{"compound": "(110) chalcopyrite In0.5Ga0.5Sb surface", "system": "13.4 Å thick layer", "method": "PBEsol", "CBM depth below vacuum [eV]": 4.02}
{"compound": "chalcopyrite copper gallium telluride", "space_group": "I-42d", "system": "Cu-site Se, site fraction 1/16", "method": "r2SCAN", "energy of substitution [eV]": 2.11}
{"compound": "AuAg", "space_group": "Pmma", "system": "(001) surface, 10.0 Å film", "method": "vdW-DF-cx", "vacuum work function [eV]": 4.90}
{"compound": "Ca6SiGeO2", "space_group": "Fm-3m", "method": "HSE06", "remark": "doubtful: the cell and its end members may not have kept one structure", "Ca3GeO–Ca3SiO mixing energy (Pm-3m endmembers as reference) [meV per atom]": 0.079}
{"compound": "V2MoPd", "space_group": "P4/mmm", "system": "(110) surface, 4.3 Å film", "method": "PBEsol", "vacuum work function [eV]": 4.53}
{"compound": "Hf2SnGeO8", "space_group": "Cmm2", "system": "Ti substituting for Sn, 1 in 4", "method": "r2SCAN", "computed max. energy gap near E_F [eV]": 2.854, "computed E_gap (HOMO-LUMO) [eV]": 2.854}
{"compound": "V2MoRu", "space_group": "P4/mmm", "system": "neutral V vacancy, 32-atom cell", "method": "LDA", "DOS within ~0.4 eV of E_F [states/eV per atom]": 0.721}
{"compound": "Sr4YTe5", "space_group": "I4/m", "method": "PBEsol", "DOS within ~0.2 eV of E_F [states/eV per atom]": 0.281}
{"compound": "ZrFeGa5", "space_group": "P4/mmm", "system": "neutral Ga vacancy (12-fold site), 28-atom cell, from the pure elements", "method": "PET-OMat-S (machine-learned potential)", "formation enthalpy [eV]": 0.92}
{"compound": "niobium nickel germanide NbNiGe", "space_group": "I4/mmm", "system": "(001) facet, 6.4 Å thick layer", "method": "HSEsol", "computed electronic band gap [eV]": 0.00}
{"compound": "barium tantalum arsenide Ba2TaAs3", "system": "thin film exposing the (100) face, ≈13-Å-thick layer with the outermost As substituted by Sb, indices in the ordered crystal's lattice basis", "method": "PBEsol", "vacuum work function [eV]": 2.73}
{"compound": "AsS2Sc4Si", "space_group": "P2/m", "system": "Si-site Zn, site fraction 1/4", "method": "r2SCAN", "DOS within ~0.4 eV of E_F [states/eV per atom]": 0.331}
{"compound": "BrINbSe2", "space_group": "P-1", "system": "two-dimensional crystal, 2L", "method": "r²SCAN+D3(BJ)", "cleavage energy E_cl [J/m²]": 0.28}
{"compound": "francium lithium magnesium telluride FrLiMgTe2", "space_group": "I-4m2", "method": "r2SCAN", "electron effective mass [mₑ]": 0.21}
{"compound": "La-Cd-Ga-Al compound LaCdGa2Al4", "space_group": "P4/mmm", "method": "LDA", "computed electronic band gap [eV]": 0.00}
{"compound": "Al5As6In2Sb", "space_group": "Cm", "system": "neutral As-site vacancy (site 1 of 6), 42-atom host supercell", "method": "PBEsol", "maximum local spin moment [Bohr magnetons]": 0.100}
{"compound": "lithium titanium nitride Li2TiN2", "space_group": "P-3m1", "system": "neutral Ti-site vacancy, 45-atom host supercell, chemical potentials taken from the elemental phases", "method": "PBEsol", "remark": "doubtful", "formation enthalpy [eV]": 10.83}
{"compound": "Ta3Mo", "space_group": "Immm", "system": "(010) surface, 9.2 Å film", "method": "TASK", "DOS within ~0.2 eV of E_F [states/eV per atom]": 0.896}
{"compound": "Ge4STe3", "space_group": "Cm", "system": "Sb substituting for Te (site 1 of 4), 1 in 12", "method": "LDA", "energy of substitution [eV]": 0.65}
{"compound": "magnesium manganese chloride MgMn2Cl6", "space_group": "C2/m", "method": "rVV10", "remark": "not the ground state", "electron effective mass [mₑ]": 1.83}
{"compound": "scandium aluminum tantalum oxide ScAlTa2O8", "space_group": "Cmmm", "method": "r²SCAN+rVV10", "electron effective mass [mₑ]": 1.08}
{"compound": "La-Pd-Al compound La2PdAl2", "space_group": "C2/m", "system": "(001) facet, 9.2 Å thick layer", "method": "HSE06", "DOS within ~0.2 eV of E_F [states/eV per atom]": 0.785}
{"compound": "AtLaNiO6", "space_group": "P312", "system": "neutral F interstitial, 27-atom host supercell, chemical potentials taken from the elemental phases", "method": "r²SCAN+rVV10", "formation enthalpy [eV]": -1.91}
{"compound": "Al2As3Ga2Sb", "space_group": "Cm", "system": "Sb-site Si (site 2 of 2), site fraction 1/6", "method": "r²SCAN+D3(BJ)-ATM", "remark": "doubtful", "computed max. energy gap near E_F [eV]": 0.269}
{"compound": "(11-20) Br2Li4NNa surface", "space_group": "R-3m", "system": "7.6 Å thick layer", "method": "MGGAC", "ionization energy [eV]": 3.68}
{"compound": "tantalum molybdenum arsenide TaMoAs2", "space_group": "P-3m1", "system": "Mo-site Nb, site fraction 1/9", "method": "r2SCAN", "cell parameter a [Å]": 3.365, "c lattice constant [Å]": 6.850, "average bond length at the dopant site (6 nearest neighbors) [Å]": 2.590, "relative change in volume per atom [%]": 0.452}
{"compound": "HfTiTe4", "space_group": "P-3m1", "method": "r²SCAN+rVV10", "DOS within ~0.4 eV of E_F [states/eV per atom]": 0.373}
{"compound": "Ta-Nb-Mn-Ru compound TaNb3Mn2Ru6", "space_group": "I4mm", "method": "MS-PBEl", "DOS within ~0.4 eV of E_F [states/eV per atom]": 0.586, "spin polarization ratio near the Fermi energy [%]": 10.54, "maximum local spin moment [Bohr magnetons]": 3.831}
{"compound": "Al5AsGa3P7", "space_group": "R3m", "system": "Ga-site Zn (site 1 of 3), site fraction 1/9", "method": "HSE06", "computed E_gap (HOMO-LUMO) [eV]": 0.000}
{"compound": "BrClF2K2", "space_group": "Fmm2", "method": "r²SCAN-L", "computed electronic band gap [eV]": 2.57}
{"compound": "IrNiSn4", "space_group": "P4/mmm", "method": "r2SCAN", "heat of formation [eV per atom]": -0.22}
{"compound": "HgIn4SeTe2", "space_group": "P2/m", "system": "Hg-site Sb, site fraction 1/4", "method": "HSE06", "energy of substitution [eV]": -0.15}